{"formula": "cooperite (PtS)", "case": "S 2p core level, reference: 2H-TaS2, in space group 194", "xc": "r²SCAN", "binding energy from the valence band top [eV]": 162.44, "binding energy shift [eV]": 1.63, "initial state part of the shift [eV]": 1.47, "screening part of the shift [eV]": 0.16}
{"formula": "AgCoF3", "sg": "No. 167", "xc": "r2SCAN+U", "volume [Å³ per atom]": 12.6}
{"formula": "Sr3CuPtO6", "sg": "No. 15", "case": "300 K", "xc": "r²SCAN", "lattice thermal conductivity within one 100 nm grain (a) [W/(m K)]": 3.9, "lattice thermal conductivity within one 100 nm grain (b) [W/(m K)]": 2.7, "lattice thermal conductivity within one 100 nm grain (c) [W/(m K)]": 4.3}
{"formula": "Ca2MgBiSb", "sg": "No. 36", "case": "300 K", "xc": "r2SCAN+rVV10", "frequency below which heat is carried in 100 nm grains (50%) [cm-1]": 45, "frequency below which heat is carried in 100 nm grains (90%) [cm-1]": 163}
{"formula": "BaIn2Te4", "sg": "No. 66", "case": "300 K", "xc": "r2SCAN+rVV10", "lattice thermal conductivity [W/(m K)]": 1.5, "isotopically pure lattice thermal conductivity [W/(m K)]": 1.5, "lattice thermal conductivity in 100 nm grains [W/(m K)]": 1.0, "lattice thermal diffusivity [mm²/s]": 1.4, "isochoric heat capacity [MJ/(m³ K)]": 1.07, "heat capacity weighted anharmonic linewidth percent of frequency": 1.7}
{"formula": "La4N2Te3", "sg": "No. 12", "case": "300 K", "xc": "r2SCAN+rVV10", "lattice thermal conductivity within one 100 nm grain (a) [W/(m K)]": 0.86, "lattice thermal conductivity within one 100 nm grain (b) [W/(m K)]": 2.7, "lattice thermal conductivity within one 100 nm grain (c) [W/(m K)]": 1.1}
{"formula": "Au3ScO6", "sg": "P-1", "case": "at 600 K", "xc": "r²SCAN", "lattice thermal conductivity (a) [W/(m K)]": 3.7, "lattice thermal conductivity (b) [W/(m K)]": 5.4, "lattice thermal conductivity (c) [W/(m K)]": 4.6}
{"formula": "MoSI", "sg": "F-43m", "xc": "r²SCAN", "remark": "without LO-TO splitting", "highest zone-center phonon frequency [cm⁻¹]": 451}
{"formula": "RbPrS2", "sg": "No. 166", "xc": "r2SCAN+rVV10", "remark": "4f levels left out", "computed band gap [eV]": 2.53}
{"formula": "CsErZnSe3", "sg": "No. 63", "xc": "r2SCAN+rVV10", "highest mode slope [cm-1/GPa]": 3.1, "highest mode Gruneisen parameter": 0.38, "least Gruneisen parameter of modes from 50 cm-1": 0.38, "bulk modulus [GPa]": 29}
{"formula": "Co2FeSi", "sg": "Fm-3m", "xc": "r²SCAN", "magnetisation [T]": 1.59, "spin polarisation at Fermi level [%]": 70, "measured": "saturation magnetisation = 1.546 T (bulk)"}
{"formula": "Cu2MnSnTe3S", "sg": "No. 8", "case": "300 K", "xc": "r2SCAN+rVV10", "lattice thermal conductivity [W/(m K)]": 4.9, "isotopically pure lattice thermal conductivity [W/(m K)]": 4.9, "lattice thermal conductivity in 100 nm grains [W/(m K)]": 2.5, "lattice thermal diffusivity [mm²/s]": 3.2, "isochoric heat capacity [MJ/(m³ K)]": 1.50, "heat capacity weighted anharmonic linewidth percent of frequency": 1.9}